Simulation summary

wurtzite CuCl in #186 was studied in RPBE, where its bulk modulus equals 38 GPa. Experimentally, CuCl (cubic ZnS type, F-43m) has a bulk modulus of 40 GPa (mean cation polyhedral modulus, equals crystal's by symmetry).
the barium calcium hafnium oxide BaCaHf₂O₆ in #25 was studied in DFT (PBE), where its bulk modulus equals 144 GPa.
the titanium aluminum nitride Ti₃AlN₄ in #166 was studied in MACE-MPA-0 (machine-learned potential), where its bulk modulus equals 237 GPa.
Within PET-MAD-S 1.6 (machine-learned potential), C1 Ge3 Si2 Sn2 in #160 is found to have a bulk modulus of 73 GPa.
Within PET-OMAD-S (machine-learned potential), the tungsten molybdenum nitride W₅MoN₆ in #44 is found to have a bulk modulus of 354 GPa.
the silver lithium bismuth oxide AgLiBi₂O₆ in #146 was studied in MACE-MPA-0 (machine-learned potential), where its bulk modulus equals 86 GPa.
Bi1 Na1 S1 Se1 in #160 was studied in DFT (PBE), where its bulk modulus equals 37 GPa.
intermetallic ZnMn in #221 was studied in DFT (PBEsol), where its bulk modulus equals 135 GPa.
N4 O6 Ti5 Zr1 in #8 was studied in MACE-MPA-0+D3(BJ) (machine-learned potential), where its bulk modulus equals 163 GPa.
Within SevenNet-l3i5 (machine-learned potential), the zinc indium scandium oxide Zn₄InScO₇ in #194 is found to have a bulk modulus of 136 GPa.
gray Se was studied in DFT (PBEsol) (remark: doubtful: it relaxed to a cell whose proportions differ from the given one's by over 8%), where its bulk modulus equals 29 GPa. Experiment gives Se (P3121) a bulk modulus of 9.1 GPa (hexagonal, 298 K).
rock-salt VN in #225 was studied in DFT (PBEsol), where its bulk modulus equals 343 GPa. Experimentally, VN (B1, Fm-3m) has a bulk modulus of 268 GPa (film on MgO substrate).